formula; space group; functional; volume [A^3/atom]
Ba2Sr2HfSnS8; Pm; MACE-MPA-0+D3(BJ) (machine-learned potential); 28